Computed values

When the point defect S_Se in Sr2Si2Se5 (P21/c) (site 4e at 0.09 0.08 0.94, in the growth that favours it most) is calculated with r2SCAN+rVV10 with HSE06 band edges (remark: further charges may be stable), the formation energy with Fermi level at valence band top (charge 0) is 0.03 eV.